Calculated properties

Calculations on ScHf2Sn (space group Cmcm) with r2SCAN yield a density of 9.91 g/cm³, an energy above competing phases of 135 meV/atom, a cohesive energy of 5.31 eV/atom and a states at Fermi level of 0.66 per eV per atom.
Calculations on BaTa2V2O11 (space group R-3m) with r2SCAN yield a density of 5.13 g/cm³, an energy above competing phases of -20 meV/atom and a cohesive energy of 6.65 eV/atom.
With r2SCAN, we obtain for PdTiF6 (space group R-3) a density of 4.12 g/cm³, an energy above competing phases of -34 meV/atom and a cohesive energy of 4.58 eV/atom.
Calculations on Sr2CuGeSi2 (space group Pmm2) with r²SCAN+rVV10 yield a density of 4.48 g/cm³, an energy above competing phases of 48 meV/atom, a cohesive energy of 4.15 eV/atom and a states at Fermi level of 0.31 per eV per atom.
With r²SCAN+rVV10, we obtain for Pr4AgTe3 (space group Cmmm) a density of 6.87 g/cm³, an energy above competing phases of 24 meV/atom and a states at Fermi level of 0.79 per eV per atom.
Calculations on Y3Cu2Ga3 (space group Cmcm) with r2SCAN yield a density of 6.24 g/cm³, an energy above competing phases of 17 meV/atom, a cohesive energy of 4.19 eV/atom and a states at Fermi level of 0.52 per eV per atom.
With r2SCAN, we obtain for Y2CuTe (space group Cmcm) a density of 5.99 g/cm³, an energy above competing phases of 48 meV/atom, a cohesive energy of 4.47 eV/atom and a states at Fermi level of 0.46 per eV per atom.
With r2SCAN, we obtain for Sc3Au4Al7 (space group C2/m) a density of 7.43 g/cm³, an energy above competing phases of 7 meV/atom, a cohesive energy of 4.30 eV/atom and a states at Fermi level of 0.32 per eV per atom.
Calculations on ScTi2N2 (space group C2/m) with r2SCAN yield a density of 4.62 g/cm³, an energy above competing phases of 81 meV/atom, a cohesive energy of 6.26 eV/atom and a states at Fermi level of 0.49 per eV per atom.
Calculations on Sc2Os12P7 (space group P-6) with r2SCAN yield a density of 14.41 g/cm³, an energy above competing phases of 112 meV/atom, a cohesive energy of 6.54 eV/atom and a states at Fermi level of 0.48 per eV per atom.
Calculations on ThNF (space group R-3m) with r2SCAN yield a density of 9.34 g/cm³, an energy above competing phases of -121 meV/atom and a cohesive energy of 7.00 eV/atom.
Calculations on Y6C3Te2 (space group P-3m1) with rev-vdW-DF2 yield a density of 5.59 g/cm³.